| Compound | Space group | Case | Method | Result |
|---|---|---|---|---|
| ordered CoSb0.5As0.5 | Pmmn, orthorhombic | Mössbauer hyperfine parameters of 121Sb | r2SCAN meta-GGA | Sb isomer shift relative to InSb 0.95 mm/s; quadrupole coupling eQV_zz at the Sb site -5.53 mm/s; electric field gradient Vzz at Sb 12.6 ×10²¹ V/m²; (Vxx − Vyy)/Vzz at the Sb site 0.31 |
| Rh5Ba2Sb4 | Fmmm, orthorhombic | Mössbauer hyperfine parameters of 121Sb | r2SCAN meta-GGA | Sb isomer shift relative to InSb 1.32 mm/s; quadrupole coupling eQV_zz at the Sb site 6.67 mm/s; electric field gradient Vzz at Sb -15.2 ×10²¹ V/m²; (Vxx − Vyy)/Vzz at the Sb site 0.47 |
| YSrSb | I4/mmm, tetragonal | Mössbauer hyperfine parameters of 121Sb | r2SCAN+rVV10 | Sb isomer shift relative to InSb 1.70 mm/s; quadrupole coupling eQV_zz at the Sb site 0.46 mm/s; electric field gradient Vzz at Sb -1.06 ×10²¹ V/m²; (Vxx − Vyy)/Vzz at the Sb site 0.00 |
| KSbPo2 | C2/c, monoclinic | Mössbauer hyperfine parameters of 121Sb | r2SCAN+rVV10 | Sb isomer shift relative to InSb -4.42 mm/s; quadrupole coupling eQV_zz at the Sb site 5.43 mm/s; electric field gradient Vzz at Sb -12.4 ×10²¹ V/m²; (Vxx − Vyy)/Vzz at the Sb site 0.93 |
| KSbBrF3 | P-1, triclinic | Mössbauer hyperfine parameters of 121Sb | r2SCAN meta-GGA | Sb isomer shift relative to InSb -6.06 mm/s; quadrupole coupling eQV_zz at the Sb site 13.10 mm/s; electric field gradient Vzz at Sb -29.9 ×10²¹ V/m²; (Vxx − Vyy)/Vzz at the Sb site 0.33 |
| Rh6La3Sb2 | Im-3m, cubic | Mössbauer hyperfine parameters of 121Sb | r2SCAN meta-GGA | Sb isomer shift relative to InSb 1.56 mm/s; quadrupole coupling eQV_zz at the Sb site 11.05 mm/s; electric field gradient Vzz at Sb -25.2 ×10²¹ V/m²; (Vxx − Vyy)/Vzz at the Sb site 0.00 |
| TaZrSb | I4/mmm, tetragonal | Mössbauer hyperfine parameters of 121Sb | r2SCAN meta-GGA | Sb isomer shift relative to InSb 2.62 mm/s; quadrupole coupling eQV_zz at the Sb site -0.03 mm/s |
| ScY2Sb2 | P4/mbm, tetragonal | Mössbauer hyperfine parameters of 121Sb | r2SCAN+rVV10 | Sb isomer shift relative to InSb 1.57 mm/s; quadrupole coupling eQV_zz at the Sb site -1.55 mm/s; electric field gradient Vzz at Sb 3.54 ×10²¹ V/m²; (Vxx − Vyy)/Vzz at the Sb site 0.88 |
| YCu2Sb2O4S2 | I4/mmm | 121Sb Mössbauer spectrum | r2SCAN+rVV10 | Sb isomer shift relative to InSb -5.89 mm/s; quadrupole coupling eQV_zz at the Sb site 8.01 mm/s; electric field gradient Vzz at Sb -18.3 ×10²¹ V/m²; (Vxx − Vyy)/Vzz at the Sb site 0.00 |
| GaPd8Sb2 | Immm, orthorhombic | Mössbauer hyperfine parameters of 121Sb | r2SCAN meta-GGA | Sb isomer shift relative to InSb 1.84 mm/s; quadrupole coupling eQV_zz at the Sb site 1.48 mm/s; electric field gradient Vzz at Sb -3.38 ×10²¹ V/m²; (Vxx − Vyy)/Vzz at the Sb site 0.59 |
| Rh4SrSb2 | P4_2/mnm, tetragonal | Mössbauer hyperfine parameters of 121Sb | r2SCAN meta-GGA | Sb isomer shift relative to InSb 2.06 mm/s; quadrupole coupling eQV_zz at the Sb site -2.31 mm/s; electric field gradient Vzz at Sb 5.27 ×10²¹ V/m²; (Vxx − Vyy)/Vzz at the Sb site 0.67 |
| PdZr2Sb | P2_1/m, monoclinic | Mössbauer hyperfine parameters of 121Sb | r2SCAN meta-GGA | Sb isomer shift relative to InSb 2.13 mm/s; quadrupole coupling eQV_zz at the Sb site 1.82 mm/s; electric field gradient Vzz at Sb -4.15 ×10²¹ V/m²; (Vxx − Vyy)/Vzz at the Sb site 0.66 |
| AlBa2SbS5 | Pnma, orthorhombic | Mössbauer hyperfine parameters of 121Sb | r2SCAN+rVV10 | Sb isomer shift relative to InSb -5.48 mm/s; quadrupole coupling eQV_zz at the Sb site 10.81 mm/s; electric field gradient Vzz at Sb -24.7 ×10²¹ V/m²; (Vxx − Vyy)/Vzz at the Sb site 0.44 |
| MnRb2SbF6 | I4/mmm, tetragonal | Mössbauer hyperfine parameters of 121Sb | r2SCAN meta-GGA | Sb isomer shift relative to InSb -8.51 mm/s; quadrupole coupling eQV_zz at the Sb site 33.47 mm/s; electric field gradient Vzz at Sb -76.3 ×10²¹ V/m²; (Vxx − Vyy)/Vzz at the Sb site 0.00 |
| Ni3Ag4Sb2O10 | C2/m, monoclinic | Mössbauer hyperfine parameters of 121Sb | r2SCAN meta-GGA | Sb isomer shift relative to InSb 6.94 mm/s; quadrupole coupling eQV_zz at the Sb site -2.85 mm/s; electric field gradient Vzz at Sb 6.50 ×10²¹ V/m²; (Vxx − Vyy)/Vzz at the Sb site 0.14 |
| Bi2BaSb | C2/m, monoclinic | Mössbauer hyperfine parameters of 121Sb | r2SCAN+rVV10 | Sb isomer shift relative to InSb -1.43 mm/s; quadrupole coupling eQV_zz at the Sb site 19.02 mm/s; electric field gradient Vzz at Sb -43.4 ×10²¹ V/m²; (Vxx − Vyy)/Vzz at the Sb site 0.17 |
| MnNdSbO | P4/nmm, tetragonal | Mössbauer hyperfine parameters of 121Sb | r2SCAN meta-GGA | Sb isomer shift relative to InSb 1.29 mm/s; quadrupole coupling eQV_zz at the Sb site 1.56 mm/s; electric field gradient Vzz at Sb -3.57 ×10²¹ V/m²; (Vxx − Vyy)/Vzz at the Sb site 0.00 |
| MnSb2O4 | P42/mbc | 121Sb Mössbauer spectrum | r2SCAN meta-GGA | Sb isomer shift relative to InSb -2.67 mm/s; quadrupole coupling eQV_zz at the Sb site 16.64 mm/s; electric field gradient Vzz at Sb -38.0 ×10²¹ V/m²; (Vxx − Vyy)/Vzz at the Sb site 0.08 |
| Ca2Tl3SbO6 | C2/m, monoclinic | Mössbauer hyperfine parameters of 121Sb | r2SCAN meta-GGA | Sb isomer shift relative to InSb 7.33 mm/s; quadrupole coupling eQV_zz at the Sb site -3.12 mm/s; electric field gradient Vzz at Sb 7.12 ×10²¹ V/m²; (Vxx − Vyy)/Vzz at the Sb site 0.42 |
| Rh4Ca2Ge3Sb | P-4m2, tetragonal | Mössbauer hyperfine parameters of 121Sb | r2SCAN meta-GGA | Sb isomer shift relative to InSb 1.80 mm/s; quadrupole coupling eQV_zz at the Sb site 7.57 mm/s; electric field gradient Vzz at Sb -17.3 ×10²¹ V/m²; (Vxx − Vyy)/Vzz at the Sb site 0.00 |
| AgSb | Cmcm, orthorhombic | Mössbauer hyperfine parameters of 121Sb | r2SCAN+rVV10 | Sb isomer shift relative to InSb -2.80 mm/s; quadrupole coupling eQV_zz at the Sb site -2.77 mm/s; electric field gradient Vzz at Sb 6.32 ×10²¹ V/m²; (Vxx − Vyy)/Vzz at the Sb site 0.50 |
| Rb2FrSb | Fm-3m, cubic | Mössbauer hyperfine parameters of 121Sb | r2SCAN+rVV10 | Sb isomer shift relative to InSb 0.92 mm/s; quadrupole coupling eQV_zz at the Sb site 0.00 mm/s |
| AuHf4Sb | C2/m, monoclinic | Mössbauer hyperfine parameters of 121Sb | r2SCAN meta-GGA | Sb isomer shift relative to InSb 1.46 mm/s; quadrupole coupling eQV_zz at the Sb site -4.74 mm/s; electric field gradient Vzz at Sb 10.8 ×10²¹ V/m²; (Vxx − Vyy)/Vzz at the Sb site 0.56 |
| WHf6Sb2 | P-62m, hexagonal | Mössbauer hyperfine parameters of 121Sb | r2SCAN meta-GGA | Sb isomer shift relative to InSb 2.34 mm/s; quadrupole coupling eQV_zz at the Sb site 0.42 mm/s; electric field gradient Vzz at Sb -0.96 ×10²¹ V/m²; (Vxx − Vyy)/Vzz at the Sb site 0.00 |
| InRhSb | F-43m, cubic | Mössbauer hyperfine parameters of 121Sb | r2SCAN meta-GGA | Sb isomer shift relative to InSb 0.21 mm/s; quadrupole coupling eQV_zz at the Sb site 0.00 mm/s |
| CoSb3 | Im-3, cubic | Mössbauer hyperfine parameters of 121Sb | r2SCAN meta-GGA | Sb isomer shift relative to InSb -0.62 mm/s; quadrupole coupling eQV_zz at the Sb site 7.53 mm/s; electric field gradient Vzz at Sb -17.2 ×10²¹ V/m²; (Vxx − Vyy)/Vzz at the Sb site 0.64 |
| SnAu2Sb | Pmmm, orthorhombic | Mössbauer hyperfine parameters of 121Sb | r2SCAN meta-GGA | Sb isomer shift relative to InSb -1.88 mm/s; quadrupole coupling eQV_zz at the Sb site -1.34 mm/s; electric field gradient Vzz at Sb 3.06 ×10²¹ V/m²; (Vxx − Vyy)/Vzz at the Sb site 0.36 |
| RhSbSe | Pmn2_1, orthorhombic | Mössbauer hyperfine parameters of 121Sb | r2SCAN meta-GGA | Sb isomer shift relative to InSb -0.18 mm/s; quadrupole coupling eQV_zz at the Sb site -15.33 mm/s; electric field gradient Vzz at Sb 35.0 ×10²¹ V/m²; (Vxx − Vyy)/Vzz at the Sb site 0.17 |
| Ni9MgSb2 | P4/mmm, tetragonal | Mössbauer hyperfine parameters of 121Sb | r2SCAN meta-GGA | Sb isomer shift relative to InSb 2.85 mm/s; quadrupole coupling eQV_zz at the Sb site -0.93 mm/s; electric field gradient Vzz at Sb 2.13 ×10²¹ V/m²; (Vxx − Vyy)/Vzz at the Sb site 0.00 |
| CsSbBr4 | P2_1/c, monoclinic | Mössbauer hyperfine parameters of 121Sb | r2SCAN+rVV10 | Sb isomer shift relative to InSb -7.32 mm/s; quadrupole coupling eQV_zz at the Sb site 4.48 mm/s; electric field gradient Vzz at Sb -10.2 ×10²¹ V/m²; (Vxx − Vyy)/Vzz at the Sb site 0.62 |
| Fr4ZnSb2 | R-3m | 121Sb Mössbauer spectrum | r2SCAN+rVV10 | Sb isomer shift relative to InSb 0.53 mm/s; quadrupole coupling eQV_zz at the Sb site -4.40 mm/s; electric field gradient Vzz at Sb 10.0 ×10²¹ V/m²; (Vxx − Vyy)/Vzz at the Sb site 0.00 |
| Hf6GeSb2 | P-62m, hexagonal | Mössbauer hyperfine parameters of 121Sb | r2SCAN meta-GGA | Sb isomer shift relative to InSb 2.61 mm/s; quadrupole coupling eQV_zz at the Sb site -0.99 mm/s; electric field gradient Vzz at Sb 2.25 ×10²¹ V/m²; (Vxx − Vyy)/Vzz at the Sb site 0.00 |